According to harmonic transition-state theory on r2SCAN+rVV10//rev-vdW-DF2, the reaction C2H5* → C2H4* + H* on Ru(10-11) (remark: the same calculation in rev-vdW-DF2 missed its lab check on barriers) has a log10(kf/s⁻¹) at 200 °C of 11.7, a log10(kf/s⁻¹) at 300 °C of 11.9, a log10(kf/s⁻¹) at 400 °C of 12.0 and a lg(k_rev/s⁻¹) at 300 °C, site-normalised, unit coverages of 6.4.
At the harmonic transition-state theory on r2SCAN+rVV10//rev-vdW-DF2 level, the elementary step Mo(NH2)Cl2* → Mo(NH)Cl2* + H* on β-Mo2N(001) (Mo/N termination) (remark: the same calculation in rev-vdW-DF2 missed its lab check on barriers) shows a log10(kf/s⁻¹) at 200 °C of -2.4, a log10(kf/s⁻¹) at 300 °C of 0.4, a log10(kf/s⁻¹) at 400 °C of 2.4 and a lg(k_rev/s⁻¹) at 300 °C, site-normalised, unit coverages of -1.3.
At the harmonic transition-state theory on r2SCAN+rVV10//rev-vdW-DF2 level, the reaction iPr-amd* → CH3CH(CH3)NC(CH2)NCH(CH3)CH3* + H* on Ni/Si-terminated NiSi(111) (iPr-amd: N,N'-diisopropylacetamidinate) (remark: the same calculation in rev-vdW-DF2 missed its lab check on barriers) shows a log10(kf/s⁻¹) at 200 °C of -0.2, a log10(kf/s⁻¹) at 300 °C of 2.2, a log10(kf/s⁻¹) at 400 °C of 3.8 and a lg(k_rev/s⁻¹) at 300 °C, site-normalised, unit coverages of 1.7.
According to harmonic transition-state theory on r2SCAN+rVV10//rev-vdW-DF2, the reaction RhCl3* + AlH2* → AlH2Cl* + RhCl2* on Rh(111) (remark: the same calculation in rev-vdW-DF2 missed its lab check on barriers; a bond is so stretched that an adsorbate may be little more than its pieces; only an estimate, as no saddle converged; the slab's lower magnetic state isn't used) has a log10 of the site-normalized forward rate constant in s⁻¹ at unit coverages, 200 °C of 11.1, a log10 of the site-normalized forward rate constant in s⁻¹ at unit coverages, 300 °C of 11.3, a log10 of the site-normalized forward rate constant in s⁻¹ at unit coverages, 400 °C of 11.4 and a lg(k_rev/s⁻¹) at 300 °C, site-normalised, unit coverages of 2.1.